{"formula": "gaseous TiCp(OMe)⁺", "case": "doublet, cation of: (cyclopentadienyl)(methoxo)titanium", "xc": "ωB97X-D3(BJ)", "distance from the Ti centre to the nearest ligand C atom [angstrom]": 2.265, "longest center-to-ligand Ti–C distance [angstrom]": 2.348, "d(Ti–O) [angstrom]": 1.749, "Cp(centroid)–Ti–O angle [deg]": 168}
{"formula": "gas-phase dissociative electron attachment e⁻ + IrCp(CO)(PMe3) → IrCp(CO)⁻ + PMe3", "xc": "ωB97M-V//ωB97X-D3(BJ)", "remark": "not checked against measurements", "thermodynamic energy threshold E_thr at 0 K [eV]": 1.55}
{"formula": "InGaZnO4 (R3m) with Ta on 11.1% of the Ga sites (1.4×10²¹ cm⁻³)", "case": "crystal with Ga and Zn in separate layers, periodic array of neutral dopants, at the undoped r2SCAN lattice, no spin-orbit coupling", "xc": "LAK on r2SCAN geometries", "remark": "not checked against measurements", "calculated undoped band-gap energy Eg0 [eV]": 1.981}
{"formula": "a-In–Ga–Zn–O with cation ratio In:Ga:Zn = 3:1:1", "case": "O atom (bonded to 2 In and 1 Ga at 1.83 to 2.13 Å), pristine, quenched model 1", "xc": "r2SCAN with semicore states", "remark": "such values missed their lab check; a learned potential made the glass", "¹⁷O quadrupole coupling constant (C_Q) [MHz]": 5.16}
{"formula": "4-atom Ni cluster adsorbed on Si(111) whose top Si atoms each carry one CH3", "case": "no reaction with the surface", "xc": "HSE06+D3(BJ)//r2SCAN+rVV10", "remark": "the same calculation in r2SCAN+rVV10 missed its lab check; may include a change of the surface itself; an atom lies within the surface; the flat form isn't level", "energy of the heaped or upright form less the flat-lying form [eV]": 0.34}
{"formula": "AlN(0001) slab with three F adatoms per four first-layer Al atoms", "case": "surface F atom (bonded to Al; level with the adsorbate-free surface's top heavy atom; one of 3 alike) beside intact adsorbed HfCl4, surface coverage 1.00 nm⁻²", "xc": "r2SCAN+rVV10", "remark": "the slab has an unscreened polarization field; a bond of the surface opens", "d(F–Al) [angstrom]": 1.65}
{"formula": "decomposition of adsorbed RhO(Me-amd) to adsorbed Rh(Me-amd) and adsorbed O on rhodium (111)", "case": "Me-amd: N,N'-dimethylacetamidinate", "xc": "rev-vdW-DF2", "remark": "this method missed its lab check", "activation energy (Ea) relative to the adsorbed reactant state [eV]": 0.39}
{"formula": "amorphous Ta2O5 with 4.7×10¹⁴ OH/cm²", "case": "butylphosphonic acid adsorbed, in-plane cell area 1.27 nm², pressure of the gas 10 Pa", "xc": "transition-state theory on HSE06-D3(BJ)//r2SCAN+rVV10", "remark": "not checked against measurements; one patch of a glass that a learned potential made; the slab has a lower form", "log10 θ_mol,eq (fractional, non-reactive) at 250 °C": 0.0}
{"formula": "amorphous indium gallium oxide with an atomic In:Ga ratio of 1:2", "case": "Ga atom (bonded to 5 O; to 6 O without the defect; 2.25 Å from the defect) at an O vacancy (charge +2; the missing O was bonded to 4 Ga; nearest metals Ga at 2.1 Å, Ga at 2.1 Å, Ga at 2.1 Å, Ga at 2.2 Å and Ga at 3.3 Å)", "xc": "HSE06 on r2SCAN geometries", "remark": "such values missed their lab check; a learned potential made the glass", "⁷¹Ga C_Q [MHz]": -12.5}
{"formula": "InP", "case": "phosphorus-site nitrogen, neutral charge state, defect density 1×10²⁰ cm⁻³", "xc": "r2SCAN + T-matrix and Boltzmann transport", "remark": "this method missed its lab check", "⟨τph-def⁻¹⟩ at 0.5 THz [ns⁻¹]": 0.0065, "⟨τph-def⁻¹⟩ at 1 THz [ns⁻¹]": 0.25, "⟨τph-def⁻¹⟩ at 1.5 THz [ns⁻¹]": 3.9, "⟨τph-def⁻¹⟩ at 2 THz [ns⁻¹]": 30, "⟨τph-def⁻¹⟩ at 3 THz [ns⁻¹]": 82}
{"formula": "supported Pd_6 cluster on bare TiN(111), Ti-terminated", "case": "most favorable adsorption geometry found, cluster unreacted with the surface", "xc": "PBEsol", "remark": "the same calculation in r2SCAN+rVV10 missed its lab check; a larger cell may hold a lower, longer shape; the program warned about an electronic state; the slab's magnetism may be an artefact", "cluster binding energy per atom vs. separated adatoms on the surface (positive = bound) [eV]": 0.27}
{"formula": "a-In–Ga–Zn–O with cation ratio In:Ga:Zn = 1:3:6", "case": "Ga atom (with a share of the trapped electrons; neighbours O at 1.84, 1.90 and 1.90 Å; nearest metal Ga at 2.34 Å; 2.94 Å from the defect) at interstitial H (charge -1; as a hydroxyl; nearest metals Ga at 2.4 Å, Zn at 2.5 Å, Zn at 2.6 Å, Zn at 2.7 Å and Ga at 2.9 Å)", "xc": "r²SCAN", "remark": "not checked against measurements; a learned potential made the glass; metals trap two of the electrons, and in HSE06 such forms are almost never as stable as charge +1; includes a lasting rearrangement of the glass; without the cell's charged background, about 0.2 eV higher per unit of positive charge; with the core hole its sign may differ", "Ga 1s binding energy shift in the initial-state approximation, relative to the Ga mean in the pristine film [eV]": 0.03, "initial-state ΔBE(Ga 1s) vs. the same atom without the defect [eV]": -0.34}